Simulation summary

When a (10-10)-oriented surface of In₃Se [R-3m, No. 166] (4.5 Å film) is calculated with DFT-PBEsol (remark: doubtful), the work function is 4.2 eV.
We ran HSE06+D3 on As₂STe₂ [C2/m, No. 12] and found that its computed band gap is 0.4 eV.
We ran DFT (r2SCAN) on CoMoTa₆W₄ [Imm2, No. 44] and found that its polycrystalline transverse sound velocity is 2.463 km s⁻¹ and its ΘD (elastic) is 323.5 K.
We ran DFT (r2SCAN) on RbVN2 [I-42d] and found that its heat of formation is -1.0 eV/atom.
We ran hybrid DFT (HSE06) on a (100)-oriented surface of Ag₂BeSnTe₄ [I-42m, No. 121] (6.1 Å film) (remark: doubtful: it includes the strain energy of another functional's geometry) and found that its surface energy is 0.4 J m⁻².
We ran optB88-vdW on a sheet of HfTaSe2Te2 [P2/m] (3 layers) and found that its work function is 4.8 eV.
We ran r2SCAN+D3(BJ)-ATM on AsC₂Hf₄Sb [P-6m2, No. 187] (remark: doubtful: it includes the strain energy of another functional's geometry) and found that its heat of formation is -1.0 eV/atom.
When neutral antisite Sc on the Ag sublattice in AgPd₂Sc₂ [P4/mbm, No. 127] (30-atom cell, from the pure elements) is calculated with SevenNet-l3i5 (machine-learned potential), the defect formation enthalpy ΔHf is -0.4 eV.
When a (100)-oriented surface of Hf₂IrSi₂ [Immm, No. 71] (7.5 Å film) is calculated with DFT (LDA), the DOS within ~0.2 eV of EF is 0.711 states/eV per atom.
We ran hybrid DFT (HSE06) on Au₆SiSr [R-3m, No. 166] and found that its DOS within ~0.2 eV of EF is 0.295 states/eV per atom.
We ran PET-OMat-S (machine-learned potential) on Cd substituting for Ag in YAgIn5 [P4/mmm] (1 in 4) and found that its energy of substitution is 0.3 eV.
When a neutral Zn-on-Al antisite in BaZn2Al [R-3m] (32-atom cell) is calculated with DFT (r2SCAN), the DOS within ~0.4 eV of EF is 0.596 states/eV per atom.
We ran DFT (LDA) on neutral antisite Pt on the Pd sublattice in PdPtS₄ [P2₁/c, No. 14] (24-atom cell, from the pure elements) (remark: doubtful: it includes the strain energy of another functional's geometry) and found that its defect formation enthalpy ΔHf is 0.1 eV.
We ran optPBE-vdW on Ta replacing W in ordered W₀.₁Mo₀.₉ [P4/mmm, No. 123] (1 in 4) (remark: doubtful: it includes the strain energy of another functional's geometry) and found that its energy of substitution is -0.6 eV.
When a (010)-oriented surface of IrTi [Cmcm, No. 63] (12.2 Å film) is calculated with hybrid DFT (HSE06), the computed band gap is 0.0 eV. In experiments on bulk IrTi (phase not stated), the band gap is 0 eV (a metal, no gap).
When Br₇CsLuY [Amm2, No. 38] is calculated with hybrid DFT (HSE06), the heat of formation is -2.1 eV/atom.
We ran DFT (LDA) on Si replacing Sn in kesterite-type Cu₂S₄SnZn (12.5% Si) and found that its computed largest spacing between adjacent energy levels near the Fermi level is 0.285 eV and its computed occupied-unoccupied gap is 0.285 eV.
When Ag replacing Hg (site 1 of 2) in BCuHg₂S₄ [I-4, No. 82] (1 in 8) is calculated with DFT-PBEsol, the energy of substitution is 0.3 eV.
When neutral antisite Rb on the Cs sublattice in CsRbTe [P4/nmm, No. 129] (24-atom cell) is calculated with DFT (r2SCAN), the computed largest spacing between adjacent energy levels near the Fermi level is 2.204 eV and the computed occupied-unoccupied gap is 2.204 eV.
When Ni₂RuW [P4/mmm, No. 123] is calculated with DFT (r2SCAN), the mean atomic volume is 12 Å³/atom.
When the (110) surface of In2SbSe [P4/mmm] (14.8 Å film) is calculated with DFT-PBEsol, the surface energy is 0.3 J m⁻².
When neutral antisite Cd on the Pb sublattice (site 4 of 4) in CdPb₄Se₂Te₃ [Cm, No. 8] (30-atom cell, from the pure elements) is calculated with DFT-PBEsol, the defect formation enthalpy ΔHf is 0.3 eV.
We ran DFT (r2SCAN) on a (100)-oriented surface of BFeSr [P4/nmm, No. 129] (3.7 Å film) (remark: doubtful: it includes the strain energy of another functional's geometry) and found that its surface energy is 1.4 J m⁻².
When the neutral La vacancy in Al₂LaPt₃ [Cmcm, No. 63] (24-atom cell) is calculated with DFT-PBEsol, the DOS within ~0.4 eV of EF is 0.395 states/eV per atom.